DFT results

According to r2SCAN, NdAlH6 (R-3m) (remark: has imaginary modes) has an optical dielectric constant of 5.96, a refractive index n of 2.44, a double refraction of 0.018, a reflectance in the transparent region below the gap of 0.175, an electronic polarisability of 11.0 Å³ per formula unit and a maximum polar-mode LO frequency ω_LO of 1590 cm-1.

According to r2SCAN, HgBeS2 (I-42d, no. 122) has an optical dielectric constant of 6.67, an ionic dielectric constant of 8.22, a refractive index n of 2.58, a double refraction of 0.151, a reflectance in the transparent region below the gap of 0.195 and an electronic polarisability of 12.0 Å³ per formula unit.

According to HSE06, Mg2(PO4)Cl (Pna2_1, no. 33) has an optical dielectric constant of 2.60, a refractive index n of 1.61, a double refraction of 0.015, a reflectance in the transparent region below the gap of 0.055 and an electronic polarisability of 8.68 Å³ per formula unit.

According to r2SCAN, Sn4GeS5 (I4) (remark: has imaginary modes) has an optical dielectric constant of 22.9, a refractive index n of 4.78, a double refraction of 0.556, a reflectance in the transparent region below the gap of 0.428, an electronic polarisability of 50.8 Å³ per formula unit and a maximum polar-mode LO frequency ω_LO of 247 cm-1.

According to HSE06, La2Mo2O7 (I4_1/a, no. 88) has an optical dielectric constant of 6.08, a refractive index n of 2.47, a double refraction of 0.016, a reflectance in the transparent region below the gap of 0.179 and an electronic polarisability of 22.5 Å³ per formula unit.

At the r2SCAN+U and HSE06 level, Bi5V2O12 (C2, no. 5) (remark: has imaginary modes) shows an optical dielectric constant of 6.45, a refractive index n of 2.54, a double refraction of 0.220, a reflectance in the transparent region below the gap of 0.189, an electronic polarisability of 41.5 Å³ per formula unit and a maximum polar-mode LO frequency ω_LO of 744 cm-1.

According to r2SCAN, Sc3BO6 (Cmc2_1, no. 36) has an optical dielectric constant of 4.25, an ionic dielectric constant of 11.9, a refractive index n of 2.06, a double refraction of 0.049, a reflectance in the transparent region below the gap of 0.120 and an electronic polarisability of 12.5 Å³ per formula unit.

At the HSE06 level, NaCeSe2 (R-3m, no. 166) shows an optical dielectric constant of 5.30, a refractive index n of 2.30, a double refraction of 0.253, a reflectance in the transparent region below the gap of 0.155 and an electronic polarisability of 15.4 Å³ per formula unit.

In experiments on MnSO4·5H2O (P-1), the refractive index is 1.495 (at 589 nm). At the HSE06 level, jokokuite (MnSO4·5H2O) shows an optical dielectric constant of 2.30, a refractive index n of 1.52, a double refraction of 0.020, a reflectance in the transparent region below the gap of 0.042 and an electronic polarisability of 13.1 Å³ per formula unit.

At the HSE06 level, La3CuSiSe7 (P6_3, no. 173) shows an optical dielectric constant of 7.17, a refractive index n of 2.68, a double refraction of 0.053, a reflectance in the transparent region below the gap of 0.208 and an electronic polarisability of 48.7 Å³ per formula unit.

According to HSE06, δ-zinc dicyanoaurate (C2/c, no. 15) has an optical dielectric constant of 3.07, a refractive index n of 1.75, a double refraction of 0.080, a reflectance in the transparent region below the gap of 0.075 and an electronic polarisability of 20.2 Å³ per formula unit.

At the HSE06 level, α-Bi(SeO3)Cl shows an optical dielectric constant of 3.91, a refractive index n of 1.98, a double refraction of 0.185, a reflectance in the transparent region below the gap of 0.108 and an electronic polarisability of 13.3 Å³ per formula unit.

At the HSE06 level, CoW2Cl10 (Cc, no. 9) shows an optical dielectric constant of 5.30, a refractive index n of 2.30, a double refraction of 0.925, a reflectance in the transparent region below the gap of 0.156 and an electronic polarisability of 44.6 Å³ per formula unit.

At the r2SCAN level, FeRuTe4 (P2/m, no. 10) shows an optical dielectric constant of 19.3, an ionic dielectric constant of 6.63, a refractive index n of 4.39, a double refraction of 0.569, a reflectance in the transparent region below the gap of 0.395 and an electronic polarisability of 27.3 Å³ per formula unit.

According to HSE06, GdWO4Cl (C2/m, no. 12) has an optical dielectric constant of 3.26, a refractive index n of 1.81, a double refraction of 0.098, a reflectance in the transparent region below the gap of 0.082 and an electronic polarisability of 12.9 Å³ per formula unit.

At the HSE06 level, Ho2NiB4O10 (P21/c) shows an optical dielectric constant of 3.42, a refractive index n of 1.85, a double refraction of 0.043, a reflectance in the transparent region below the gap of 0.089 and an electronic polarisability of 16.1 Å³ per formula unit.

At the HSE06 level, Pb2OF2 (P4_2/nmc, no. 137) shows an optical dielectric constant of 3.76, a refractive index n of 1.94, a double refraction of 0.041, a reflectance in the transparent region below the gap of 0.102 and an electronic polarisability of 11.0 Å³ per formula unit.

At the r2SCAN and r2SCAN+rVV10 level, BaBiSe2F (P4/nmm, no. 129) (remark: has imaginary modes) shows an optical dielectric constant of 13.2, a refractive index n of 3.63, a double refraction of 1.736, a reflectance in the transparent region below the gap of 0.322, an electronic polarisability of 25.6 Å³ per formula unit and a maximum polar-mode LO frequency ω_LO of 353 cm-1.

According to r2SCAN, SrMo2O4(AsO4)2 (P2_1/c, no. 14) has an optical dielectric constant of 3.54, an ionic dielectric constant of 9.00, a refractive index n of 1.88, a double refraction of 0.194, a reflectance in the transparent region below the gap of 0.094 and an electronic polarisability of 26.1 Å³ per formula unit.

According to HSE06, Sr2Bi2O2S3 (C2/m, no. 12) has an optical dielectric constant of 6.83, a refractive index n of 2.61, a double refraction of 0.847, a reflectance in the transparent region below the gap of 0.199 and an electronic polarisability of 32.4 Å³ per formula unit.

At the r2SCAN+rVV10 and PBEsol+U level, Ba3V2S7 (P6_3, no. 173) shows an optical dielectric constant of 6.43, an ionic dielectric constant of 6.61, a refractive index n of 2.54, a double refraction of 0.284, a reflectance in the transparent region below the gap of 0.189 and an electronic polarisability of 48.8 Å³ per formula unit.

At the r2SCAN level, BiCd4O(BO3)3 (Cm) (remark: has imaginary modes) shows an optical dielectric constant of 4.00, a refractive index n of 2.00, a double refraction of 0.046, a reflectance in the transparent region below the gap of 0.111, an electronic polarisability of 26.2 Å³ per formula unit and a maximum polar-mode LO frequency ω_LO of 1342 cm-1.

According to HSE06, Al2VCl8 (C2/c, no. 15) has an optical dielectric constant of 2.72, a refractive index n of 1.65, a double refraction of 0.070, a reflectance in the transparent region below the gap of 0.060 and an electronic polarisability of 24.0 Å³ per formula unit.

In experiments on MnSiO3 (rhodonite, P-1), the refractive index is 1.733 (at 589 nm) and the size of the birefringence is 0.011 (single crystal, at 589 nm). At the r2SCAN+U and HSE06 level, MnSiO3 (C2/c) shows an optical dielectric constant of 3.00, an ionic dielectric constant of 5.42, a refractive index n of 1.73, a double refraction of 0.032, a reflectance in the transparent region below the gap of 0.072 and an electronic polarisability of 5.55 Å³ per formula unit.

According to r2SCAN, Ba2LaTaO6 (R-3) has an optical dielectric constant of 4.31, an ionic dielectric constant of 40.6, a refractive index n of 2.08, a double refraction of 0.025, a reflectance in the transparent region below the gap of 0.122 and an electronic polarisability of 20.3 Å³ per formula unit.

At the HSE06 level, BaRhTeO6 (P312, no. 149) shows an optical dielectric constant of 4.02, a refractive index n of 2.00, a double refraction of 0.348, a reflectance in the transparent region below the gap of 0.112 and an electronic polarisability of 16.5 Å³ per formula unit.

At the r2SCAN and HSE06 level, Sr6MnN5 (P6_3/mcm, no. 193) shows an optical dielectric constant of 5.71, an ionic dielectric constant of 9.11, a refractive index n of 2.39, a double refraction of 0.258, a reflectance in the transparent region below the gap of 0.168 and an electronic polarisability of 36.1 Å³ per formula unit.

At the r2SCAN+U and HSE06 level, CuNi2(PO4)2 (P-1, no. 2) shows an optical dielectric constant of 3.21, an ionic dielectric constant of 3.37, a refractive index n of 1.79, a double refraction of 0.099, a reflectance in the transparent region below the gap of 0.080 and an electronic polarisability of 14.4 Å³ per formula unit.

At the r2SCAN level, BaAl4S7 (Pmn2_1, no. 31) shows an optical dielectric constant of 4.55, an ionic dielectric constant of 8.25, a refractive index n of 2.13, a double refraction of 0.005, a reflectance in the transparent region below the gap of 0.131 and an electronic polarisability of 35.7 Å³ per formula unit.

At the HSE06 level, Y3WO6(BO3) (P6_3, no. 173) shows an optical dielectric constant of 3.89, a refractive index n of 1.97, a double refraction of 0.023, a reflectance in the transparent region below the gap of 0.107 and an electronic polarisability of 19.4 Å³ per formula unit.

At the HSE06 level, CaSnGeO5 (C2/c, no. 15) shows an optical dielectric constant of 3.31, a refractive index n of 1.82, a double refraction of 0.051, a reflectance in the transparent region below the gap of 0.084 and an electronic polarisability of 10.7 Å³ per formula unit.

At the r2SCAN level, Li3RhH6 (Pnma, no. 62) (remark: has imaginary modes) shows an optical dielectric constant of 3.95, a refractive index n of 1.99, a double refraction of 0.104, a reflectance in the transparent region below the gap of 0.109, an electronic polarisability of 9.99 Å³ per formula unit and a maximum polar-mode LO frequency ω_LO of 2110 cm-1.